Computed values

PET-OMat-S (machine-learned potential) run on NbCo4Ag5 (space group P4/mmm) finished: elastic modulus C44 = 68.85 GPa, isotropic Poisson ratio (VRH) = 0.368, longitudinal sound velocity vl (polycrystalline) = 4.291 km/s, polycrystalline transverse sound velocity = 1.958 km/s, Debye temperature (elastic) = 265.5 K
DFT-PBEsol run on AgCrTe2 (space group Cm) (remark: not the ground state; doubtful: it includes the strain energy of another functional's geometry) finished: ΔHf = 0.01 eV atom⁻¹
DFT-r2SCAN run on Sr2Ge3Se8 (space group C2/m) finished: mean atomic volume = 27.1 A^3/atom
DFT-r2SCAN run on LuGaF6 (space group R-3) (remark: doubtful: two programs disagree under PBEsol) finished: mean nearest-neighbour (NN) spacing = 1.926 Å, lattice parameter a = 5.290 Å, lattice parameter c = 14.07 Å